Calculated properties

Task: estimate the HISS+SOC result for TiNbRh₆Pb₄ in Cmmm, No. 65.
Answer: calculated band gap 0.0 eV

Task: estimate the r2SCAN meta-GGA result for rhombohedral perovskite LaCuO₃ (-1% biaxial strain parallel to (0001)).
Answer: calculated band gap 0.0 eV

Q: What does PBEsol+DMFT give for HfVSn₂S₈ in P3m1, No. 156 (-0.5% biaxial strain parallel to (0001))?
A: The calculated band gap is 0.0 eV.

Q: What does HSE06 hybrid DFT give for Cd₆Cu in R-3, No. 148?
A: The calculated band gap is 0.0 eV.

Task: estimate the HSE06 hybrid DFT result for HfCr₄Al₃ in P4/mmm, No. 123 (keeping the TaCr₄Al₃ lattice).
Answer: calculated band gap 0.0 eV

Task: estimate the LAK result for R-Nb₂O₅ (-1% biaxial strain parallel to (010)).
Answer: calculated band gap 2.8 eV
As measured, unstrained Nb2O5 (amorphous) has a band gap of 3.4 eV.

Task: estimate the r2SCAN meta-GGA result for RuCuPtAl in F-43m, No. 216.
Answer: calculated band gap 0.0 eV

Task: estimate the r2SCANh result for wurtzstannite Cu₂ZnSiSe₄ (+2% biaxial strain parallel to (010), zero out-of-plane strain).
Answer: calculated band gap 1.4 eV
Experiment gives unstrained Cu2ZnSiSe4 (orthorhombic, wurtzite-derived, Pmn21) a band gap of 2.2 eV.